Simulation summary

- Rb₃CrF₇ in P4/mbm, (1 0 0)-oriented surface, outermost layer Rb, subsurface F: r²SCAN+U Cr magnetic moment (topmost sites, within atomic spheres) 1.61 Bohr magnetons
- LaMnNiGe₂ in I-4m2, (0 0 1)-oriented surface, outermost layer half a plane of La, subsurface Ge: DFT-r2SCAN Mn magnetic moment (topmost sites, within atomic spheres) 3.56 Bohr magnetons, Ni magnetic moment (topmost sites, within atomic spheres) 0.10 Bohr magnetons
- Fe₂Al in P-3m1, (0001)-oriented surface, outermost layer half a plane of Al, subsurface Fe: DFT-r2SCAN Fe magnetic moment (topmost sites, within atomic spheres) 2.76 Bohr magnetons
- Ba₂SrRuO₆ in I4/m, (1 0 0)-oriented surface, outermost layer O, subsurface O and Ba₂SrRuO₂: DFT-r2SCAN Ru magnetic moment (topmost sites, within atomic spheres) 0.81 Bohr magnetons
- NaEuAsS₄ in Ama2, (1 1 0)-oriented surface, outermost layer S, subsurface S and S: DFT-r2SCAN Eu magnetic moment (topmost sites, within atomic spheres) 6.79 Bohr magnetons
- NiIr₂F₉ in P321, (0001)-oriented surface, outermost layer half a plane of F, subsurface Ir, 3 F and Ni: DFT-r2SCAN Ni magnetic moment (topmost sites, within atomic spheres) 1.67 Bohr magnetons
- VH₂ in I4/mmm, (1 1 0)-oriented surface, outermost layer half a plane of V, subsurface 2 H: DFT-r2SCAN V magnetic moment (topmost sites, within atomic spheres) 1.46 Bohr magnetons
- YCo₂In in Pmma, (1 0 0)-oriented surface, outermost layer half a plane of Co, subsurface YCoIn: DFT-r2SCAN Co magnetic moment (topmost sites, within atomic spheres) 2.04 Bohr magnetons
- SrNi₂V₂O₈ in I4₁cd, (1 1 0)-oriented surface, outermost layer half a plane of O, subsurface O (out of NiV₂O₄), NiV₂O₃ (out of NiV₂O₄), half a plane of O, O, Sr₂Ni₂O₂, O and 2 O: r²SCAN+U Ni magnetic moment (topmost sites, within atomic spheres) 1.61 Bohr magnetons
- TbMnSi in P4/nmm, (102) surface, ending in Si over Tb and Mn: DFT-r2SCAN (remark: 4f moments left out) Mn magnetic moment (topmost sites, within atomic spheres) 3.66 Bohr magnetons
- L12 TiCo₃ in Pm-3m, (1 1 0)-oriented surface, outermost layer half a plane of Co, subsurface TiCo: DFT-r2SCAN Co magnetic moment (topmost sites, within atomic spheres) 1.82 Bohr magnetons, Ti magnetic moment (topmost sites, within atomic spheres) 0.75 Bohr magnetons
- FeNbF₆ in P-1, (-1 1 1)-oriented surface, outermost layer F, subsurface 2 F: r²SCAN+U Nb magnetic moment (topmost sites, within atomic spheres) 0.42 Bohr magnetons, Fe magnetic moment (topmost sites, within atomic spheres) 3.39 Bohr magnetons
- rutile CrO2 in P42/mnm, (100) surface, ending in O over Cr: DFT-r2SCAN Cr magnetic moment (topmost sites, within atomic spheres) 1.59 Bohr magnetons
- Zn₃V₄(PO₄)₆ in P-1, (0 1 0)-oriented surface, outermost layer O (out of VO₃), subsurface VO₂ (out of VO₃) and P: r²SCAN+U V magnetic moment (topmost sites, within atomic spheres) 1.50 Bohr magnetons
- GdAlO3 perovskite in Pnma, (001) surface, ending in 2 O over O: DFT-r2SCAN Gd magnetic moment (topmost sites, within atomic spheres) 6.83 Bohr magnetons
- Ni5O8 in C2/m, (100) surface, ending in Ni over 4 O: r²SCAN+U Ni magnetic moment (topmost sites, within atomic spheres) 1.51 Bohr magnetons
- Sc₂CoSi₂ in C2/m, (2 0 -1)-oriented surface, outermost layer Sc, subsurface ScSi: DFT-r2SCAN Co magnetic moment (topmost sites, within atomic spheres) 0.80 Bohr magnetons
- Cs₂TcF₆ in P-3m1, (10-10)-oriented surface, outermost layer Cs, subsurface F: DFT-r2SCAN Tc magnetic moment (topmost sites, within atomic spheres) 1.71 Bohr magnetons
- Ba₃Fe₂O₆ in I4/mmm, (1 0 3)-oriented surface, outermost layer Ba, subsurface O: r²SCAN+U Fe magnetic moment (topmost sites, within atomic spheres) 3.61 Bohr magnetons
- PuCo₂Si₂ in I4/mmm, (1 0 3)-oriented surface, outermost layer Co, subsurface Si: DFT-r2SCAN Pu magnetic moment (topmost sites, within atomic spheres) 4.91 Bohr magnetons
- BiMnS₂Cl in Pnma, (0 0 1)-oriented surface, outermost layer Mn, subsurface S: DFT-r2SCAN Mn magnetic moment (topmost sites, within atomic spheres) 4.14 Bohr magnetons
- Co₂FeO₄ in Imma, (1 1 0)-oriented surface, outermost layer half a plane of Co, subsurface CoFeO₄: r²SCAN+U Co magnetic moment (topmost sites, within atomic spheres) 2.45 Bohr magnetons, Fe magnetic moment (topmost sites, within atomic spheres) 3.83 Bohr magnetons
- NpPt in Cmcm, (1 1 0)-oriented surface, outermost layer Pt, subsurface Np: DFT-r2SCAN Np magnetic moment (topmost sites, within atomic spheres) 3.75 Bohr magnetons
- Y₂MgFeC in P4/mmm, (0 0 1)-oriented surface, outermost layer half a plane of MgFe, subsurface Y₂C: DFT-r2SCAN Fe magnetic moment (topmost sites, within atomic spheres) 2.44 Bohr magnetons